r²SCAN+rVV10 predicts that a single W adatom on W(110) with a 3:1 W:Zn mixed surface layer (remark: the added element's arrangement is assumed) has an adatom–W bond length (shortest) at the lowest-barrier diffusion transition state of 2.33 Å, an adatom z coordinate at the saddle point of the easiest hop, with the clean surface's topmost atom at z = 0 of 1.53 Å, a Bader charge in the transition state (TS) of the easiest hop of -0.09 e and a Hirshfeld spin moment (absolute value) of the diffusing adatom at the top of the lowest hopping barrier of 0.54 μ_B.
DFT-PBEsol gives a single Mo adatom on Cu(111) with 0.25 ML W substituted into the top layer (remark: the adatom is metastable, as it's lower once it enters or rearranges the surface; functionals disagree on its spin; the added element's arrangement is assumed) a shortest distance to an W atom at the most stable adsorption site of 2.17 Å, an adatom height at the lowest-energy site, relative to the outermost atom of the clean surface of 1.72 Å, a Bader charge at the most stable site of 0.30 e and a magnitude of the Hirshfeld atomic spin population N↑ − N↓ of the adatom at the minimum-energy site of 0.00 μ_B.
rev-vdW-DF2 predicts that a single Pt adatom on bare tetragonal W2N(001), of the β-Mo2N type (remark: the surface is metastable, as it has a lower form) has an adatom–W bond length (shortest) at the lowest-barrier diffusion transition state of 2.38 Å, an adatom z coordinate at the saddle point of the easiest hop, with the clean surface's topmost atom at z = 0 of 1.94 Å, a Bader charge in the transition state (TS) of the easiest hop of -0.63 e and a Hirshfeld spin moment (absolute value) of the diffusing adatom at the top of the lowest hopping barrier of 0.00 μ_B.
r²SCAN+rVV10 gives a single adatom of Co on the Ru(0001) substrate capped with one pseudomorphic W layer (remark: functionals disagree on its spin; the added element's arrangement is assumed) a shortest distance to an W atom at the most stable adsorption site of 2.46 Å, an adatom height at the lowest-energy site, relative to the outermost atom of the clean surface of 1.89 Å, a Bader charge at the most stable site of -0.12 e and a magnitude of the Hirshfeld atomic spin population N↑ − N↓ of the adatom at the minimum-energy site of 2.04 μ_B.